Calculated properties

Fr$_2$RaSrBi$_2$ [Pmc2$_1$, orthorhombic] | r²SCAN+rVV10 | modulus of rigidity: 8.2 GPa | Young's modulus E: 21.4 GPa